Simulation summary

TPSS gives Mo2Mn (I4/mmm) (on the lattice of Nb2Mn) a net spin moment of 0.73 μB/atom.
AM05 gives CoY3Zn2 (P4/mmm) (at 3 GPa) a net spin moment of 0.05 μB/atom.
r2SCAN gives F6MoPb (P312) a net spin moment of 0.25 μB/atom.
PBEsol gives AlCCoFe2 (P4/mmm) a net spin moment of 0.37 μB/atom.
r2SCAN gives NiO4Rb4 (C2/m) a net spin moment of 0.22 μB/atom.
r2SCAN gives InMnVF6 (P312) (-3.6% uniaxial strain along [11-20], other dimensions held) a net spin moment of 0.78 μB/atom.
LDA gives Co4Cu3Ni (R-3m) (at 7.5 GPa) a net spin moment of 0.78 μB/atom.
HISS gives TbMnSb2 (P4/nmm) (+2.4% biaxial strain in the (001) plane) a net spin moment of 1.61 μB/atom.
PBEsol+SOC predicts that IrMnRuTi (P4_2/mmc) has a net spin moment of 0.97 μB/atom.
rVV10 predicts that oxygen (P4_12_12) (at 6 GPa) has a net spin moment of 0.97 μB/atom.
LDA predicts that PtRu2 (P-3m1) (at 20 GPa) has a net spin moment of 0.30 μB/atom.
AK13 gives Ba6Ni5O15 (R32) (+1% biaxial strain in the (10-10) plane) a net spin moment of 0.08 μB/atom.
LDA predicts that Cr2PdSe6 (P-31m) (at 2 GPa) has a net spin moment of 0.50 μB/atom.
PBEsol gives Ge2MnPdY (I-4m2) a net spin moment of 0.70 μB/atom.
LDA predicts that Co4Pt5Zn (P4/mmm) has a net spin moment of 0.85 μB/atom.
HSE06 predicts that MnNi5 (P-62m) (-2.25% biaxial strain in the (0001) plane, other dimensions held) has a net spin moment of 1.29 μB/atom.
N12 gives N3NiSr3 (Cmcm) a net spin moment of 0.00 μB/atom.
PBEsol gives CuMnRbTe2 (I-4m2) a net spin moment of 1.00 μB/atom.
PBEsol predicts that Mn5Pb2Al (I4/mmm) has a net spin moment of 1.64 μB/atom.
GAM predicts that K2NiO4Pb (P2/m) (spins alternating (001) planes) has a net spin moment of 0.00 μB/atom.
r2SCAN gives AlLa2NiO6 (R-3) (spins alternating (0001) planes) a net spin moment of 0.00 μB/atom.
rev-vdW-DF2+SOC gives Mo3S8V (P-6m2) (at 4.5 GPa) a net spin moment of 0.04 μB/atom.
PBEsol gives GeMn4Si3Sr2 (Amm2) a net spin moment of 0.77 μB/atom.
v2-sregTM predicts that AuCsTe3U (Cmcm) (+1.2% biaxial strain in the (010) plane) has a net spin moment of 0.33 μB/atom.